Formula, Symmetry, Method, Result, measured
SrBe3O4, P-62c, "r2SCAN, of the electrons alone, at long wavelengths", refractive index 1.726; birefringence 0.015, -
Ag2Se, Pbcm, "r2SCAN, averaged at 300 K", mean hole mass 0.85 mₑ, Ag2Se (P212121): hole mass = 0.54 m_e
Nb2MoC3, P63/mmc, DFT (r2SCAN), magnetic moment 0.00 μB per atom, -
Mg2RhPdSb2, P-4m2, DFT (r2SCAN), volume 20.4 Å³ per atom, -
SnGeBr4, Pnna, r2SCAN+rVV10, magnetic moment 0.00 μB per atom, -
Mo2BC, Cmcm, time-dependent LDA, main peak of electron energy loss by TDDFT 26.7 eV, -
Na5TiNb3O12, P3, DFT (PBEsol), volume 12.1 Å³ per atom, -
AcCuO2, R-3m, DFT (r2SCAN), magnetic moment 0.00 μB per atom, -